- cubic Co4MgCaS8 [F-43m]: DFT-LDA mixing enthalpy with respect to Fd-3m MgCo2S4 and Fd-3m CaCo2S4 6.591 meV/atom